We ran r2SCAN+U on TaVO4 (Cmmm) and found that its energy separation to the next valence band of the same spin is 0.26 eV.
When PbVO(PO4) (P-1) is calculated with r2SCAN+U, the energy separation to the next valence band of the same spin is 0.18 eV.
When C14H6Cl2CuN2O8 (P-1) is calculated with r2SCAN+rVV10, the energy separation to the next valence band of the same spin is 0.11 eV.
When AmP3O9 (C2221) is calculated with r2SCAN, the energy separation to the next valence band of the same spin is 0.11 eV.
When Ra2NpPuO6 (Fm-3m) is calculated with r2SCAN, the energy separation to the next valence band of the same spin is 0.02 eV.
We ran r2SCAN+rVV10 on Cs3Tl2NpCl9 (P-3m1) and found that its energy separation to the next valence band of the same spin is 0.30 eV.
When Sr2AgNpO6 (C2/m) is calculated with r2SCAN, the energy separation to the next valence band of the same spin is 0.38 eV.
We ran r2SCAN+rVV10 on Ni(N2H4)3(NO3)2 (P-3c1) and found that its energy separation to the next valence band of the same spin is 0.00 eV.